Calculated properties

We ran SevenNet-l3i5 (machine-learned potential) on the (010) facet of Pd4Au7 [#2] (t_film = 9.7 Å) and found that its surface energy γ is 1.1 J/m^2. When MgCu2SiSSe3 [#8] is calculated with PBEsol, the hole effective mass (harmonic mean over directions) is 0.387 m_e, the G_H is 25.26 GPa, the polycrystalline Young's modulus (Hill) is 67.82 GPa, the ν (Hill average) is 0.343 and the longitudinal acoustic velocity (polycrystalline average) is 4.847 km/s. We ran WC on the (001) surface of SrBiBS4 [C2/m] (14.6 Å film) (remark: doubtful: it includes the strain energy of another functional's geometry) and found that its surface energy γ is 0.2 J/m^2. We ran r²SCAN on a neutral vacancy on the germanium sublattice (site 2 of 2) in ZrGe5N8 [#82] (periodic cell with 28 atoms) (remark: doubtful: the cell, or its vacuum, may be too small for this result) and found that its total spin moment m_s of the cell is 2 Bohr magnetons and its largest single-site spin moment (m_max) is 0.624 Bohr magnetons. We ran DD-r2SCANH on coesite (SiO2) [C2/c] and found that its theoretical largest gap near E_F is 10.07 eV and its theoretical occupied-unoccupied gap is 10.07 eV. Measurements on SiO2 (amorphous, fused silica) find a band gap of 9.0 eV (298 K). We ran vdW-DF3-opt2 on RhAuSn2 [#164] and found that its theoretical band gap is 0.0 eV. We ran HSE06 on the (100) surface of Hf2CoAu [P21/m] (10.0 Å film) and found that its WF is 4.3 eV. When Nb substituting for Mo (site 2 of 2) in Mo2Ru3Co3 [P-6m2] (1 in 6) is calculated with HSE06, the density of states N(E) averaged over approximately E_F ± 0.4 eV is 0.476 states/eV per atom. When a platinum-for-silver substitution in Mg4PdAg2 [#166] (substitution level 1/8) is calculated with rev-vdW-DF2, the density of states N(E) averaged over approximately E_F ± 0.4 eV is 0.327 states/eV per atom. We ran BEEF-vdW on the (010) facet of double perovskite La2ZnTiO6 (t_film = 8.4 Å) and found that its E_vac − E_VBM is 6.0 eV. We ran r²SCAN on Al substituting for Sn in YScPd4Sn2 [R-3m] (1 in 8) and found that its unit-cell parameter a is 4.628 Å, its lattice parameter c is 23.74 Å, its average bond length at the dopant site (14 nearest neighbors) is 3.020 Å and its relative variation of the volume per atom is -0.788 %. When the (001) surface of Nb8Fe [Fmmm] (20.5 Å film) is calculated with PBEsol, the density of states N(E) averaged over approximately E_F ± 0.2 eV is 1.045 states/eV per atom. When a neutral aluminum antisite on the tin site in AlSnS2 [#166] (periodic cell with 28 atoms) is calculated with vdW-DF-C09, the density of states N(E) averaged over approximately E_F ± 0.4 eV is 0.172 states/eV per atom. When TaVRuAl [F-43m] is calculated with OFR2 (remark: doubtful: the moment doesn't fit the electron count, so bands are partly filled on this k-mesh), the theoretical occupied-unoccupied gap is 0.000 eV. We ran LDA on a zirconium-for-tellurium substitution (6-fold site) in beta-As2Te3 (substitution level 1/21) (remark: doubtful: the k-points may have missed a band edge, or a crossing of bands) and found that its theoretical occupied-unoccupied gap is 0.154 eV. We ran PET-OMat-S (machine-learned potential) on a neutral vacancy on the aluminum sublattice (site 5 of 5) in GaAl5As5Sb [#6] (48-atom simulation cell, with respect to the elemental phases) and found that its formation enthalpy is 3.1 eV. When the (110) facet of L21 YAu2In (t_film = 9.7 Å) is calculated with v2-sregTM, the density of states N(E) averaged over approximately E_F ± 0.2 eV is 0.575 states/eV per atom. We ran HSE06 on the (11-20) facet of Pt2CuIn4 [#166] (t_film = 10.7 Å) and found that its density of states N(E) averaged over approximately E_F ± 0.2 eV is 0.381 states/eV per atom. We ran HSE12s on the (001) facet of MgSi2O5 [#63] (t_film = 14.4 Å) and found that its theoretical minimum direct energy gap is 5.680 eV. We ran PBEsol on a neutral vacancy on the tantalum sublattice in LiTaCoAl [#216] (periodic cell with 32 atoms) (remark: doubtful) and found that its total spin moment m_s of the cell is 1.056 Bohr magnetons and its largest single-site spin moment (m_max) is 0.097 Bohr magnetons. When Co3PtAl4 [#123] is calculated with r²SCAN, the unit-cell parameter a is 3.976 Å and the lattice parameter c is 6.115 Å. When a silicon-for-phosphorus substitution (site 1 of 4) in Ga5AlP6 [#25] (substitution level 1/12) is calculated with r²SCAN, the ΔE_sub is 2.5 eV. When a neutral Ta vacancy in TaNb2N3 [P-3m1] (48-atom cell, from the pure elements) is calculated with MS1 (remark: doubtful: it includes the strain energy of another functional's geometry), the formation enthalpy is 1.2 eV. We ran HSE06+D3(BJ) on PdGeSe4 [#10] and found that its density of states N(E) averaged over approximately E_F ± 0.2 eV is 0.119 states/eV per atom.